Mo<sub>4</sub>Rh<sub>8</sub>Co<sub>3</sub>Ir (Cm, No. 8)
functional: r²SCAN
⟨d<sub>NN</sub>⟩ (Ir site, 12-fold coordination): 2.692 angstrom

RbAlP (C2/m, No. 12), keeping the RbInP lattice
functional: r²SCAN
bulk modulus K: 13 GPa

Ca<sub>2</sub>ScAgS<sub>4</sub> (P2/m, No. 10), +2.4% [100] uniaxial strain, lateral dimensions fixed
functional: r²SCAN
remark: doubtful
electron effective mass m*: 0.62 m0

C<sub>8</sub>H<sub>28</sub>F<sub>10</sub>N<sub>4</sub>O<sub>2</sub>Ti<sub>2</sub> (P2<sub>1</sub>/c, No. 14), at 2.5 GPa
functional: HSE
remark: not the ground state
theoretical band gap: 2.75 eV